Calculated properties

Crystal & Case & Method & Zero-point energy [eV] & Lowest harmonic wavenumber [cm-1] & Highest harmonic wavenumber [cm-1] \\
\hline
gaseous TaMeCl2⁺ & doublet, cation of: dichloro(methyl)tantalum & ωB97X-D3(BJ) & 0.990 & 73 & 3161 \\